First-principles data

According to HSE06 hybrid DFT, neutral antisite Sr on the Sn sublattice (Sr_Sn) (site 2 of 3) in tetragonal intermetallic Sr2MgGa3Sn4 [P-4m2] (periodic cell with 30 atoms) has a mean density of states in a window of roughly ±0.4 eV centred on EF of 0.288 states/eV per atom.
At the r2SCAN meta-GGA level, Y substituting for Hf (6-fold site) in Hf3Si2 [P4/mbm] (1 in 18) shows a mean density of states in a window of roughly ±0.4 eV centred on EF of 0.635 states/eV per atom.
According to r2SCAN+SOC, the (110) surface of LaYAuZn [P4mm] (10.2 Å film) has a mean density of states in a window of roughly ±0.2 eV centred on EF of 0.759 states/eV per atom.
At the PET-MAD-S 1.6 (machine-learned potential) level, tetragonal intermetallic Ir3Pt [P4/mmm] shows a formation energy from the elements of 0.04 eV per atom.
At the r2SCAN meta-GGA level, the neutral Se vacancy (V_Se) in monoclinic Cu1 O4 Se1 [C2/c] (periodic cell with 36 atoms) shows a net magnetic moment of the simulation cell (spin only) of 4 μ_B and a max. atomic spin moment ms of 0.694 μ_B.
At the HSE06+D3(BJ) level, monoclinic Cl1 Ta1 Te4 [C2/c] shows a calculated band gap Eg of 0.58 eV.
At the DFT (PBEsol) level, orthorhombic Cu4 Hg1 Se4 Sn2 Te4 Zn1 [Amm2] shows a V/N of 26.1 Å^3/atom.
According to r2SCAN meta-GGA, the neutral Cu vacancy (V_Cu) in monoclinic intermetallic Au5Ag2Cu [C2/m] (periodic cell with 32 atoms) has a mean density of states in a window of roughly ±0.4 eV centred on EF of 0.268 states/eV per atom.